{"formula": "melt-quenched amorphous InGaZnO₄ (quench rate 270 K/ps)", "case": "In atom (with a share of the trapped electrons; neighbours O at 2.07, 2.20, 2.33 and 2.39 Å; nearest metal In at 2.76 Å; 3.21 Å from the defect) at interstitial H (charge -1; as a hydroxyl; nearest metals In at 2.5 Å, In at 2.5 Å, In at 2.8 Å, Zn at 2.8 Å and In at 3.0 Å)", "xc": "HSE06 on r2SCAN geometries", "remark": "such values missed their lab check, which had only other elements; a learned potential made the glass; metals trap two of the electrons, and in HSE06 such forms are almost never as stable as charge +1", "C_Q(¹¹⁵In) [MHz]": -292, "asymmetry parameter η of the electric field gradient tensor": 0.49}